First-principles data

Within r2SCAN-D4/SMD//B3LYP-D4, the aqueous Si-Si cleavage reaction between HF and the Si(OH)₃-SiH₂SiH₃ cluster model of silicon (3 added explicit waters, c(etchant) = 1 mol/L, along the associative path) (remark: this method missed its lab check) is found to have a Gibbs free energy change from the separated reactants to the product complex at 25 °C of -102.9 kJ mol⁻¹.
Within DD-r2SCAN, a vanadium-for-Mg substitution in magnesium oxide (net spin moment: 1 μB for charge +2, 2 μB for charge +1) (remark: from an extrapolated curve; such barriers missed their lab check, and real ones can be far lower) is found to have a ΔE_b for hole capture, q = +1 (classical, from potential energy curves along the configuration coordinate) of 0.21 eV.
Within r2SCAN, a Ga atom (bonded to 4 O; 2.88 Å from the defect) at an O vacancy holding one H (charge +1; as H on metal; the missing O was bonded to 2 Ga and 1 Zn; nearest metals Ga at 1.8 Å, Ga at 2.2 Å, Zn at 2.4 Å, Ga at 2.9 Å and Ga at 3.1 Å) in Ga-Zn-O in the amorphous phase (Ga:Zn at. ratio 5:1) (remark: such values missed their lab check; a learned potential made the glass) is found to have a nuclear quadrupole coupling constant C_Q of ⁷¹Ga of 17.2 MHz and an asymmetry η_Q of the quadrupole coupling tensor of 0.25.
Within DD-PBE0 on HSE06 geometries, the (Au_Si + Mnᵢ) complex in silicon (charge -1, spin 5/2, about C3v symmetry, nucleus: Mn with 9 Si at 2.50 to 2.76 Å and 1 Au at 2.52 Å, part of the defect and with the most spin) (remark: sensitive to the k-mesh) is found to have a Voronoi atomic spin population ρ of 3.763 electrons.
A Zn atom (bonded to 4 O; to 5 O without the defect; 2.28 Å from the defect) at an O vacancy (charge +2; the missing O was bonded to 1 Ga and 3 Zn; nearest metals Zn at 2.1 Å, Zn at 2.3 Å, Zn at 2.5 Å, Ga at 3.1 Å and Zn at 3.3 Å) in Ga-Zn-O in the amorphous phase (Ga:Zn at. ratio 1:2) was studied in r2SCAN (remark: not checked against measurements; a learned potential made the glass; includes a lasting rearrangement of the glass; without the cell's charged background, about 0.2 eV higher per unit of positive charge; with the core hole its sign may differ), where its initial-state chemical shift of the Zn 1s binding energy from its mean in the defect-free film equals 0.10 eV and its Zn 1s binding energy shift in the initial-state approximation, relative to the same atom without the defect equals 0.27 eV.
the splitting of surface-bound SiF₂N(CH₃)₂ into surface-bound SiFN(CH₃)₂ and one fluorine adatom on the silicon/titanium-terminated (131) face of C54 TiSi₂ (a-axis shortest, c-axis longest) was studied in harmonic transition-state theory on RPBE//rev-vdW-DF2, where its log₁₀ of the forward rate constant k_f (s⁻¹) at 200 °C equals 12.5, its log₁₀ of the forward rate constant k_f (s⁻¹) at 300 °C equals 12.5, its log₁₀ of the forward rate constant k_f (s⁻¹) at 400 °C equals 12.6 and its log10(k_rev/s⁻¹) at 300 °C, per site at unit coverages equals 7.3.
Within RPBE//rev-vdW-DF2, the reaction HI* → H* + I* on Mo(110) precovered with 1.1 PhMe per nm² (1.75 nm² cell) (remark: any barrier to entering the layer is left out) is found to have a TS energy vs. gas-phase reactant of -0.16 eV.
the dissociation of adsorbed Co(CH₂CHCH₂)(CO)₃ into adsorbed Co(CO)₃ and CH₂CHCH₂ on the Co/Si-terminated CoSi(100) surface already bearing 2.6 CH₂CHCH₂ per nm² (in-plane cell area 1.56 nm²) was studied in harmonic transition-state theory on rev-vdW-DF2 (remark: this method missed its lab check on clean surfaces' barriers; any barrier to entering the layer is left out; may be too fast, as any rise to the separated fragments isn't counted), where its log10 of the reactive sticking coefficient at 300 °C, neglecting site blocking by the layer equals -3.4.
An O atom (bonded to 3 Ga; 2.43 Å from the defect) at interstitial H (charge -1; as H on metal; nearest metals Ga at 1.7 Å, Ga at 1.8 Å, Ga at 2.7 Å, Ga at 2.9 Å and Zn at 3.2 Å) in amorphous 1:4:1 indium-gallium-zinc oxide was studied in r2SCAN (remark: such values missed their lab check; a learned potential made the glass; usually not the lowest form at this charge), where its NQCC C_Q for ¹⁷O equals 5.60 MHz and its asymmetry η_Q of the quadrupole coupling tensor equals 0.14.
The etch step (*NH)2(*O)Si(OH) + HCl(g) → (*NH)2(*O)SiCl + H2O(g) (HCl replacing OH) on amorphous Si₂N₂O surface bearing 1.7 NH₂ groups, 3.4 OH groups and 3.4 NH groups per square nanometer (cleavage of the 1.62 Å bond of the Si initially coordinated by O at 1.62 and 1.66 Å and N at 1.70 and 1.73 Å, cell area 1.18 nm²) was studied in RPBE//r2SCAN+rVV10 (remark: r2SCAN+rVV10 missed its lab check on barriers; its edge-sharing tetrahedra may be unusually reactive; one patch of a glass that a learned potential made; one site of one small amorphous model; the surface is metastable, as it has a lower form), where its relative TS energy (separated reactants = 0) equals 1.36 eV and its E_a,rev (from adsorbed products) equals 1.26 eV.
Within r2SCAN on HSE06 geometries, interstitial Mn in zinc-blende SiGe (space group F-43m) (an ordered alloy, charge +2, spin 5/2, about Td symmetry, nucleus: Ge with 4 Si at 2.40 to 2.47 Å and 1 Mn at 2.83 Å, 2.83 Å from the atom with the most spin, mean of 6 alike) is found to have a Voronoi atomic spin population ρ of 0.040 electrons.
Within r2SCAN on HSE06 geometries, the (Ca_Al + Li_Al) complex in aluminum nitride (charge -2, spin 1/2, about Cs symmetry, nucleus: Ca with 5 N at 2.16 to 2.78 Å, part of the defect, 2.16 Å from the atom with the most spin) (remark: the isotropic part lacks core polarization) is found to have an isotropic ⁴³Ca hyperfine coupling a of -17.8 MHz and an anisotropic ⁴³Ca hyperfine constant b (A∥ = a + 2b) of -7.29 MHz.
a bilayer of MoSiGeN4 (N-Ge-N-Mo-N-Si-N from the bottom) on MoSi2N4 in AbBcBbA BaAcAaB stacking (atomic planes listed from the bottom, A/B/C for anions, layers strained to share one in-plane unit cell) was studied in LDA (remark: not checked against measurements), where its calculated VBM–CBM gap equals 0.89 eV.
Within HSE06, the (La_Hf + Y_Hf) complex in hafnon (hafnium silicate) (charge 0, spin 1, about C1 symmetry, nucleus: La with 8 O at 2.29 to 2.48 Å, part of the defect, 4.84 Å from the atom with the most spin) (remark: the defect's images may have set the spin's place; the isotropic part lacks core polarization) is found to have a ¹³⁹La isotropic hyperfine coupling constant of 22.1 MHz and a b(¹³⁹La) (A∥ = a_iso + 2b) of 16.4 MHz.
Within transition-state theory on PBEsol with r2SCAN+rVV10's prefactor, a single Co adatom on Ta(110) with Ru in a quarter of its top layer (remark: not checked against measurements; may be too low, as the atom has already sunk at this saddle; the added element's arrangement is assumed; the prefactor is assumed, and may be tenfold off) is found to have a k_ex per path, adatom ↔ surface atom (T = 25 °C) of 1100 s⁻¹, a k_ex per path, adatom ↔ surface atom (T = 100 °C) of 88000 s⁻¹, a k_ex per path, adatom ↔ surface atom (T = 250 °C) of 1.3e+07 s⁻¹ and a k_ex per path, adatom ↔ surface atom (T = 400 °C) of 2.2e+08 s⁻¹.
The reaction Zn-O + NH3 → Zn-NH2 + H-O of one molecule with one Zn-O bond in glassy Zn₂SiO₄ (representative Zn–O bond of 1.94 Å, attacked Zn 4-coordinated by O, leaving O bonded to 1 Si and 2 Zn at 106° and 113° to the bond, transition state) was studied in r2SCAN+rVV10 (remark: a learned potential made the glass; other bonds change too; the attacked bond doesn't fully break), where its ν_imag (rest of the glass frozen) equals 619 1/cm, its distance between the attacked Zn and the leaving O equals 2.26 Å, its distance between the attacked Zn and the N of the molecule equals 2.19 Å, its separation between the incoming molecule's N and the transferred H equals 1.28 Å and its O(leaving)–H(transferred) distance equals 1.19 Å.
the reaction CHC(CF3)O* + O* → CC(CF3)O* + OH* on Ir(100) was studied in harmonic transition-state theory on r2SCAN+rVV10//rev-vdW-DF2 (remark: the same calculation in rev-vdW-DF2 missed its lab check on barriers), where its log10 of the forward rate constant in s⁻¹ at 200 °C, per site at unit coverages equals 6.4, its log10 of the forward rate constant in s⁻¹ at 300 °C, per site at unit coverages equals 7.6, its log10 of the forward rate constant in s⁻¹ at 400 °C, per site at unit coverages equals 8.3 and its log10(k_rev/s⁻¹) at 300 °C, per site at unit coverages equals 9.2.
Within rev-vdW-DF2, a bilayer of HfSSe (S-Hf-Se from the bottom) on GaSe midway between AbbA BaC and AbbA CbA stacking (atomic planes listed from the bottom, A/B/C for anions, layers strained to share one in-plane unit cell) (remark: not checked against measurements) is found to have a potential step (top vacuum minus bottom vacuum) of -75.6 mV.
Within optB88-vdW//rev-vdW-DF2, the reaction hfac* → CHC(CF3)O* + CF3CO* on Rh(100) (hfac: hexafluoroacetylacetonate) (remark: not checked against measurements) is found to have a ΔE_rxn (species adsorbed separately) of -0.46 eV.
Within r2SCAN ΔSCF on r2SCAN+rVV10 geometries, a C atom (in C2H7NSSb; bonded to 3 H and N; one of 2 alike) of the adsorbed product of the step O-Sb(NMe2)2* + H2S → O-Sb(NMe2)(SH)* + HNMe2 (earlier: Sb(NMe2)3 binds at O-H and loses NMe2 as HNMe2) on silanol-terminated SiO₂ (α-cristobalite, (101) face) with 4.9 single ≡Si–OH sites per nm² (surface concentration Γ = 0.61 nm⁻²) (remark: not checked against measurements; the product may have lower forms) is found to have an initial-state part of the C 1s shift (relative to C bonded to 3 H and N in gaseous Sb(NMe2)3) of 1.00 eV.
the reaction CoCp(CO)2* → Co(cyclo[CCHCHCHCH])(CO)2* + H* on Si-terminated CoSi2(111) precovered with 2.0 (Cp) per nm² (in-plane cell area 1.49 nm²) was studied in optB88-vdW//rev-vdW-DF2 (remark: the same calculation in rev-vdW-DF2 missed its lab check on clean surfaces' barriers; the layer rearranges into a higher form than its reference, and a lower one may exist; the search may have missed a lower arrangement of the layer), where its E_a from the adsorbed reactant equals 0.99 eV, its TS energy vs. gas-phase reactant equals -0.37 eV and its coverage-induced shift of the transition-state energy from its clean-surface value, both relative to the gas phase equals -0.01 eV.
Within HSE06 (relaxed in HSE06), F on O's site in amorphous In-Zn oxide (In:Zn = 2:1) (at an O site originally bonded to In at 2.09 Å, In at 2.22 Å, In at 2.25 Å, Zn at 2.47 Å) (remark: a learned potential made the glass; not checked against measurements; one site in one model; includes a lasting rearrangement of the glass) is found to have a Fermi level, counted upwards from the conduction band minimum, at which the ion takes two electrons and parts into a neutral O vacancy and a distant ion (charge +1) of 0.54 eV.
Within optB88-vdW//rev-vdW-DF2, scission of Al(C₂H₅)Br* into AlBr* and C₂H₅* on Al-terminated ZrAl₃ (110) in the D0₂₃ (ZrAl3-type) structure (remark: the same calculation in rev-vdW-DF2 missed its lab check) is found to have an E_a from the adsorbed reactant of 0.43 eV.
Within r2SCAN+rVV10, the reaction Al(dmae)* + F* + Hdmae(g) → Al(dmae)2* + HF(g) (dmae = 2-dimethylaminoethoxide) at the added Al atom (originally bonded to 5 F) on α-AlF₃(01-12) with a single AlF₃ ad-unit (surface area of 1.92 nm² per cell) (remark: not checked against measurements) is found to have a reaction energy of the ligand's uptake of -0.56 eV.